With r²SCAN molecular dynamics, we obtain for the recoil ejection of HfF4 from the surface of amorphous HfO2 with 6.7 OH per nm², then with OH replaced by F at 6.7 per nm² (kick along the outward normal to the group HfF4 as a whole with ligands that it shared with its neighbours, which has 2 Hf-O and 3 F-Hf bonds to the surface and whose Hf lies 1.90 Å below the highest atom, 1.19 nm² cell at 0 K) (remark: not checked against measurements; a learned potential made the glass) an est. post-escape outward K.E. of HfF4 (recoil energy 18.44 eV) of 7.03 eV.